Simulation summary

- Ge-Si bond breaking by OH⁻(aq) in SiGe modeled as a Ge(GeH3)2(OH)-SiH3 cluster, 3 extra explicit H2O, [etchant] = 1 M, associative pathway: PBE0-D3(BJ)/SMD//B3LYP-D4 (remark: this method missed its lab check) Gibbs free energy of the reactant complex relative to the separated reactants at 25 °C 8.5 kJ mol⁻¹, Gibbs free energy of the first transition state (Ge-O bond formation and H transfer) relative to the separated reactants at 25 °C 35.6 kJ mol⁻¹, Gibbs free energy of the first intermediate (adduct) relative to the separated reactants at 25 °C 38.0 kJ mol⁻¹, ΔG‡(TS2) with respect to the separated reactants for Ge–Si bond scission at 25 °C 86.6 kJ mol⁻¹, G(INT2) − G(separated reactants) at 25 °C (bond broken, new group on the center) 80.1 kJ mol⁻¹, relative Gibbs energy of the third transition state (hydrogen transfer, 25 °C, separated reactants = 0) 86.8 kJ mol⁻¹
- phosphosilicate glass (PSG) with P:Si = 1:8 (Si32P4O74 model), reaction P=O + H2O → P(OH)-OH of one molecule with one P=O bond, at one 1.45 Å bond picked for a low transition state and for a low product, with the attacked P bonded to 4 O, and the double bond's O to 1 P: PBE0-D3(BJ) on r2SCAN+rVV10 geometries (remark: barely checked against measurements; the glass is a bond-switching model; probably about 0.2 eV too low, to judge by coupled cluster on molecules) energy of the activated complex relative to the free gas and the bare glass 0.98 eV, ΔE‡ relative to the molecule's lowest minimum beside the bond 1.22 eV